Simulation summary

O8 Ta1 Ti3 (P2), (001) surface plane, top layer 2 O, then Ti, Ti, 2 O, 2 O and Ti, from the bulk band edges
functional: HSE06 hybrid DFT
ionization energy: 5.22 eV

monoclinic HfO2 (P21/c), Lu dopant on a Hf site neighboring a Lu dopant on a Hf site (Lu_Hf–Lu_Hf)
functional: PBE0
remark: the host may rearrange around Lu_Hf–Lu_Hf(0)
transition level above valence band (0/-2): 1.54 eV

Ag1 La1 O1 Te1 (P4/nmm), La antisite on the Ag site (La_Ag)
functional: r²SCAN with HSE06 band edges
unpaired electrons (charge +2): 0.00
unpaired electrons (charge +1): 1
unpaired electrons (charge 0): 2
unpaired electrons (charge -1): 1
unpaired electrons (charge -2): 0.00
unpaired electrons (charge -3): 1

Ga1 H5 Sr1 (Pnma), (001) surface plane, top layer Sr, then 2 H
functional: r2SCAN meta-GGA
theoretical gap at face: 3.92 eV

NiAs-type MoN, (10-11) surface plane, top layer Mo, then N and, on the other side, top layer N, then Mo
functional: r2SCAN meta-GGA
mean surface energy: 2.30 J/m²
mean tensile surface stress averaged over directions: 2.4 N/m

scheelite-type SrZnF4, Y dopant on a Sr site (Y_Sr)
functional: r²SCAN with HSE06 band edges
zero phonon line (hole capture at charge 0): 6.33 eV
relaxation energy (hole capture at charge 0): 2.62 eV
mean phonon energy (hole capture at charge 0): 36 meV
lower bound on the Huang Rhys factor (hole capture at charge 0): 73.4
classical barrier to nonradiative capture (hole capture at charge 0): 1.32 eV
emission peak if radiative (hole capture at charge 0): 3.71 eV

wollastonite-2M (CaSiO3), missing Ca atom (v_Ca), crystallographic site 4e at (0.03, 0.12, 0.25), synthesis conditions most favoring the defect
functional: r²SCAN with HSE06 band edges
formation energy with Fermi level at valence band top (charge +2): 2.51 eV
formation energy with Fermi level at valence band top (charge +1): 3.34 eV
formation energy with Fermi level at valence band top (charge -1): 5.66 eV
formation energy with Fermi level at valence band top (charge -2): 8.18 eV

Bi1 S3 Sc6 (P21/m), (001) surface plane, top layer Sc, then S
functional: r2SCAN meta-GGA
work function: 3.05 eV